Calculated properties

| compound | space group | theory | formation energy [eV/atom] | measured |
|---|---|---|---|---|
| RuRh3 intermetallic | Pmmm | LDA | 0.02 | - |
| grossite (monocalcium dialuminate) | - | r2SCAN | -3.32 | formation enthalpy -3999.1 kJ/mol, or -3.454 eV/atom (298 K) |
| Mg2Zn2Se3Te | Cm | PBEsol | -0.74 | - |
| Cd3Sc3Sb3SeS2 | Cm | r2SCAN | -0.77 | - |
| Au3AsSe4 | P-43m | PET-MAD-S 1.6 (machine-learned potential) | 0.21 | - |
| In2Ga3P4Sb | Cm | PET-OMAD-S (machine-learned potential) | -0.25 | - |
| Sc2In2AlN5 (scandium indium aluminum nitride) | R-3m | PET-OMAD-S (machine-learned potential) | -0.97 | - |
| Ta4Ge3Sn | R3m | r2SCAN | 0.24 | - |
| SnO2 (tin(IV) oxide) | I-4 | r2SCAN | -1.39 | SnO2 (tetragonal, P42/mnm): formation enthalpy -580.7 kJ/mol (298 K) |
| In5P4As | Imm2 | r2SCAN | -0.37 | - |
| CsRb2BiF6 (cesium rubidium bismuth fluoride) | R3 | PBEsol | -2.64 | - |
| Al2SnTe (aluminum tin telluride) | I-42d | PET-MAD-S 1.6 (machine-learned potential) | -0.14 | - |
| PbMgSnS3 (lead magnesium tin sulfide) | Imm2 | mBEEF | -0.76 | - |
| In2GaAlP3Sb | Cm | PET-OMAD-S (machine-learned potential) | -0.22 | - |
| Mg6AgGa | I4/mmm | r2SCAN | -0.07 | - |
| Mg3Zr4Al intermetallic | P4/mmm | mBEEF | -0.05 | - |